Crystal  Space group  Method  off-diagonal fraction κOD/κL at 300 K from phonon Boltzmann transport at the HSE06 level [%]  Average phonon broadening relative to mode frequency at 300 K from the BTE with the HSE06 hybrid functional [%]
vanadium(II) oxide (VO)  #63  Boltzmann equation in the hybrid HSE06  1.00  0.70
monoclinic FePO4  P21/c  Boltzmann equation in the hybrid HSE06  22.52  4.13